TlTeI3 in P21/c, temperature: 900, bands: hse06, carriers: holes, doping: 19 / phonons at Γ and the response to a field (r2SCAN+rVV10) / static permittivity entered in the AMSET transport calculation 19.3 / effective POP energy 11 meV